Computed values

When the point defect F_i in monoclinic hafnia (P21/c) (total spin moment of 1 μB in the 0 charge state and 0 μB in the -1 charge state, with a metastable structure in the -1 charge state) is calculated with r2SCAN (remark: from an extrapolated curve; such values missed their lab check), the ΔE_rel at q = 0, initial geometry q = -1 is 1.25 eV and the Huang–Rhys factor S for relaxation in charge state 0 from the geometry of charge state -1 is 42.